Calculated properties

Calculations on Si substituting for Zr in monoclinic zirconium(IV) oxide (charge q = 0, with off-site relaxation of Si) with DFT-PBEsol yield a smallest eigenvalue of the on-site force-constant matrix of Si of 22.8 eV/Å², an on-site force constant of Si along the intermediate principal axis of 33.6 eV/Å² and an on-site force constant of Si along the stiffest direction of 36.1 eV/Å².